Computed values

Formula	Symmetry	System	Functional	Remark	Result
K2AlF6	P-3m1	(10-10) surface, 9.7 Å film	DFT (PBEsol)	doubtful: a missing or small moment may come from starting with too little spin, or none	near-Fermi-level density of states (DOS, window half-width ≈ 0.2 eV) 1.513 states/eV per atom
H₄NF	P4̄3m, #215	-	hybrid DFT (HSE06)	-	K0 48 GPa
SrCo₂GeP	I4mm, #107	P_Co⁰, 25-atom host supercell	DFT (PBEsol)	-	near-Fermi-level density of states (DOS, window half-width ≈ 0.4 eV) 0.556 states/eV per atom
KLaTi₂O₆	C2/m, #12	v_O⁰ (2-fold site), relative to the pure elements, supercell of 30 atoms	r2SCAN+rVV10	-	energy of formation 6.1 eV
LaPt₂B	P3₂12, #153	Ba_La, on 1 of 9 sublattice sites	DFT (r2SCAN)	-	near-Fermi-level density of states (DOS, window half-width ≈ 0.4 eV) 0.289 states/eV per atom
LaYbSe₂S	Cmc2₁, #36	-	SOGGA	-	aggregate compressional wave velocity VP 4.011 km/s; polycrystalline shear wave velocity 2.041 km/s; ΘD (elastic) 234.2 K
Rb2KYF6	P21/c	neutral Xe interstitial, 40-atom cell, from the pure elements	SevenNet-0 (machine-learned potential)	-	energy of formation 2.7 eV
In₄NP₃	-	(112̄0)-cut slab, ≈10-Å-thick layer	DFT (LDA)	-	IP 5.4 eV
MnFeAl₂	I4̄m2, #119	(100) surface, film 7.2 angstroms in thickness	DFT (PBEsol)	-	magnetic moment 1.3 Bohr magnetons per atom
LiTa₃O₈	P2₁/c, #14	-	DFT (PBEsol)	-	formation energy -2.8 eV/atom
MgY₂Rh₄P₃	C222, #21	Lu_Y, on 1 of 6 sublattice sites	r2SCAN+SOC	-	near-Fermi-level density of states (DOS, window half-width ≈ 0.4 eV) 0.407 states/eV per atom
ordered SiS₁.₅Se₀.₅	Cm, #8	-	HSE06+D3	-	cell parameter a 11.75 Å; unit cell dimension b 5.606 Å; c lattice constant 5.618 Å; lattice angle β of the conventional cell 118.4 degrees
antifluorite dimagnesium silicide	-	Cr_Mg, on 1 of 32 sublattice sites	DFT (r2SCAN)	-	cell parameter a 6.325 Å; mean dopant-site bond length (CN = 4) 2.690 Å; ΔV_atom/V_atom -0.612 %
Mg₂Zn₂Sn₃HgTe₈	C2, #5	-	hybrid DFT (HSE06)	doubtful: it includes the strain energy of another functional's geometry	formation energy -0.4 eV/atom
In₂S₂Se	C2/c, #15	(001) surface, film 11.9 angstroms in thickness	DFT (PBEsol)	-	IP 6.4 eV
La₂PtCu₃Al₄	C222, #21	Sn_Al (site 2 of 3), on 1 of 12 sublattice sites	r2SCAN+rVV10	-	substitution energy -0.3 eV
Sr₃TaAl₂O₉	P3̄m1, #164	Ca_Sr (site 2 of 2), on 1 of 9 sublattice sites	PET-MAD-S 1.6 (machine-learned potential)	-	substitution energy 0.3 eV
Cr3PdN	R-3m	-	DFT (PBEsol)	not the ground state; doubtful	near-Fermi-level density of states (DOS, window half-width ≈ 0.4 eV) 1.282 states/eV per atom
Al₂B₆N₅P₃	P3m1, #156	-	DFT (r2SCAN)	-	formation energy -0.6 eV/atom
Nb₃Si₂	P4/mbm, #127	Pt_Si, on 1 of 12 sublattice sites	rVV10	doubtful: it includes the strain energy of another functional's geometry	substitution energy 0.1 eV
FeRh₃Al₂	P4/mmm, #123	Ni_Fe, on 1 of 4 sublattice sites	DFT (r2SCAN)	-	substitution energy 0.3 eV
Ca3Au4Ge2	C2/m	-	PET-OMAD-S (machine-learned potential)	-	formation energy -0.7 eV/atom
Ca₃PdAg₂	P4/mmm, #123	Pt_Pd, on 1 of 4 sublattice sites	DFT (r2SCAN)	-	substitution energy -0.6 eV
Ga3AlN4	R3m	(11-20) surface, 6.3 Å film	hybrid DFT (HSE06)	-	surface energy 2.0 J/m2
Li4SrAs2	R-3m	(11-20) surface, 4.4 Å film	hybrid DFT (HSE06)	-	CBM depth below vacuum 2.1 eV
ordered Hg₀.₂₅Mg₀.₇₅Te	Pmm2, #25	-	WC	-	atomic volume 34 Å3/atom
lithium superoxide	Pa3̄, #205	(001) surface, film 12.0 angstroms in thickness	r2SCAN-L	doubtful: it includes the strain energy of another functional's geometry	surface energy -0.2 J/m2
Ca₃FeN₃	Cmcm, #63	(001) surface, film 12.4 angstroms in thickness	DFT (r2SCAN)	-	IP 3.0 eV
ordered Hg₀.₇₅Zn₀.₂₅Te	I4̄2m, #121	(100) surface, film 6.4 angstroms in thickness	SevenNet-0 (machine-learned potential)	doubtful: the cells may differ in a second way, such as a distortion that only some of them made, so their differences needn't come from the stated change	surface energy 0.3 J/m2
ScClI₂	C2/m, #12	two-dimensional crystal, 1-layer slab	HSE06+D3	-	IP 7.1 eV
TaSn₂	P6₂22, #180	(0001) surface, film 4.9 angstroms in thickness	DFT (r2SCAN)	-	surface energy 1.2 J/m2
Ca₃PtZn₈	R3̄m, #166	v_Ca⁰ (16-fold site), relative to the pure elements, supercell of 48 atoms	DFT (r2SCAN)	doubtful	energy of formation 1.8 eV